DFT results

Ga4Pt2ScSr [Amm2] / PET-OMat-S (machine-learned potential) / enthalpy of formation: -0.73 eV atom⁻¹
chalcopyrite LiInTe2 [I-42d] / r2SCAN+D3(BJ) (remark: without LO-TO splitting) / highest-frequency Γ mode without LO–TO splitting: 334 cm⁻¹